Calculated properties

Within PBEsol at r²SCAN's lattice, the N_O–Y_Zr pair in ordered Hf0.5Zr0.5O2 in #7 (polar orthorhombic phase, alternating Hf and Zr (001) planes, 0 charge state, 3-fold coordinated O site, C1 symmetry) is found to have a d(N–O) at the defect of 1.519 Å.